Computed values

| Compound | System | Method | Remark | Mean nearest-neighbor distance of Zr [Å] | Shortest nearest-neighbor distance of Zr [Å] | Longest nearest-neighbor distance of Zr [Å] | Displacement of Zr from the lattice site [Å] | Mean nearest-neighbor distance of the replaced atom in the undoped host [Å] |
|---|---|---|---|---|---|---|---|---|
| α-Ga2O3 (R-3c) with a 6.25% Zr fraction on the Ga sublattice (2.6×10²¹ cm⁻³) | periodic array of neutral dopants, at the undoped r2SCAN lattice, site symmetry 3 | r2SCAN | not checked against measurements | 2.078 | 1.998 | 2.158 | 0.06 | 1.999 |